First-principles data

1. gas-phase negative ion formation via e⁻ + TeCl2 → TeCl⁻ + Cl: CCSD(T)//ωB97X-D3(BJ) (remark: not checked against measurements) 0 K thermochemical limit for the reaction 0.18 eV
2. the gas-phase dissociative electron attachment e⁻ + Zn(NEtMe)2 → Zn(NEtMe)⁻ + NEtMe: r2SCAN-D4//ωB97X-D3(BJ) (remark: not checked against measurements) 0 K thermochemical limit for the reaction 1.52 eV
3. gas-phase ion-pair formation e⁻ + SnH2(OMe)2 → SnH(OMe)2⁺ + H⁻ + e⁻: B2GP-PLYP-D3(BJ)//ωB97X-D3(BJ) (remark: not checked against measurements) 0 K thermochemical limit for the reaction 9.76 eV
4. gas-phase ion-pair formation e⁻ + GeH2(NCMe) → GeH(NCMe)⁺ + H⁻ + e⁻, NCMe: acetonitrile: ωB97M-V//ωB97X-D3(BJ) (remark: not checked against measurements) 0 K thermochemical limit for the reaction 8.18 eV
5. gas-phase electron-impact dissociative ionization e + Si(SiCl3)Cl2 → SiCl2⁺ + SiCl3 + 2e: PBE0-D3(BJ)//ωB97X-D3(BJ) (remark: not checked against measurements) 0 K thermochemical limit for the reaction 11.15 eV
6. the gas-phase dissociative electron attachment e⁻ + SiH3Cl → SiH3⁻ + Cl: CCSD(T)//ωB97X-D3(BJ) (remark: not checked against measurements) 0 K thermochemical limit for the reaction 3.23 eV
7. formation of the NbO(OH)⁺/OH⁻ ion pair in electron collisions with free NbO(OH)2 molecules: ωB97M-V//ωB97X-D3(BJ) (remark: not checked against measurements) 0 K thermochemical limit for the reaction 10.92 eV
8. gas-phase dissociative electron attachment e⁻ + Si(NMe2)(OMe) → Si(NMe2)⁻ + OCH3: PBE0-D3(BJ)//ωB97X-D3(BJ) (remark: not checked against measurements; a ground state's spin is unsure) 0 K thermochemical limit for the reaction 4.09 eV
9. gas-phase ion-pair formation e⁻ + AlCl(SMe) → AlCl⁺ + SMe⁻ + e⁻: CCSD(T)//ωB97X-D3(BJ) (remark: not checked against measurements) 0 K thermochemical limit for the reaction 9.20 eV
10. electron-attachment-induced NO loss from gas-phase Ir(CO)(NO) giving Ir(CO)⁻: ωB97M-V//ωB97X-D3(BJ) (remark: not checked against measurements) 0 K thermochemical limit for the reaction 1.14 eV
11. the gas-phase dissociative electron attachment e⁻ + guan → CH3CHNC(N(CH3)2)NCH(CH3)2 + CH3⁻, parent molecule: the neutral radical of the N,N'-diisopropyl-2-dimethylamidoguanidinato ligand: PBE0-D3(BJ)//ωB97X-D3(BJ) (remark: not checked against measurements) 0 K thermochemical limit for the reaction 1.07 eV
12. Cl⁻ formation from gaseous RuFCl by electron-induced ion-pair dissociation, leaving RuF⁺: B2GP-PLYP-D3(BJ)//ωB97X-D3(BJ) (remark: not checked against measurements) 0 K thermochemical limit for the reaction 8.93 eV
13. gas-phase dissociative ionization e⁻ + Sn(OMe)2 → Sn(OMe)⁺ + OCH3 + 2 e⁻: CCSD(T)//ωB97X-D3(BJ) (remark: not checked against measurements) 0 K thermochemical limit for the reaction 10.03 eV
14. gas-phase ion-pair formation e⁻ + PMe2(NEt2) → PMe(NEt2)⁺ + CH3⁻ + e⁻: r2SCAN-D4//ωB97X-D3(BJ) (remark: not checked against measurements) 0 K thermochemical limit for the reaction 8.88 eV
15. gas-phase dissociative ionization e⁻ + Rh(OMe)2 → Rh(OMe) + OCH3⁺ (rearranged) + 2 e⁻: r2SCAN-D4//ωB97X-D3(BJ) (remark: not checked against measurements) 0 K thermochemical limit for the reaction 10.69 eV
16. the gas-phase dissociative ionization e⁻ + Fe(CO)3(NMe3) → Fe(CO)2(NMe3) + CO⁺ + 2 e⁻: B2GP-PLYP-D3(BJ)//ωB97X-D3(BJ) (remark: not checked against measurements; spin-contaminated) 0 K thermochemical limit for the reaction 16.02 eV
17. gas-phase dissociative electron attachment e⁻ + Nb(NtBu)H3 → NbH3⁻ + NtBu: ωB97M-V//ωB97X-D3(BJ) (remark: not checked against measurements; unsure, as CCSD(T) disagrees; the double hybrid and the other functionals disagree) 0 K thermochemical limit for the reaction 4.45 eV
18. gas-phase dissociative electron attachment e⁻ + Htriaz → (CH3)2CHNN + NHiPr⁻, parent molecule: 1,3-diisopropyltriazene: B2GP-PLYP-D3(BJ)//ωB97X-D3(BJ) (remark: not checked against measurements) 0 K thermochemical limit for the reaction 1.22 eV
19. the gas-phase dissociative ionization e⁻ + Hf(iPr)Cl3 → HfCl3 + iPr⁺ + 2 e⁻: ωB97M-V//ωB97X-D3(BJ) (remark: not checked against measurements) 0 K thermochemical limit for the reaction 10.28 eV
20. gas-phase dissociative ionization e⁻ + AlCl2(Me-amd) → AlCl(Me-amd)⁺ + Cl + 2 e⁻, Me-amd: N,N'-dimethylacetamidinato: ωB97M-V//ωB97X-D3(BJ) (remark: not checked against measurements) 0 K thermochemical limit for the reaction 10.85 eV
21. gas-phase dissociative ionization e⁻ + 4-MeOC6H4NH2 → C7H7O⁺ (SMILES COc1cc[c]cc1) + NH2 + 2 e⁻, parent molecule: 4-methoxyaniline: ωB97M-V//ωB97X-D3(BJ) (remark: a ground state's spin is unsure) 0 K thermochemical limit for the reaction 12.51 eV
22. gas-phase ion-pair formation e⁻ + Ge(vinyl)4 → Ge(vinyl)3⁺ + C2H3⁻ + e⁻: PBE0-D3(BJ)//ωB97X-D3(BJ) (remark: not checked against measurements) 0 K thermochemical limit for the reaction 9.10 eV
23. gas-phase negative ion formation via e⁻ + RhO2 → RhO + O⁻: CCSD(T)//ωB97X-D3(BJ) (remark: not checked against measurements; some of this molecule's thresholds have a large triples correction) 0 K thermochemical limit for the reaction 3.30 eV
24. gas-phase dissociative ionization e⁻ + InMe3 → InMe2 + CH3⁺ + 2 e⁻: r2SCAN-D4//ωB97X-D3(BJ) (remark: not checked against measurements) 0 K thermochemical limit for the reaction 12.57 eV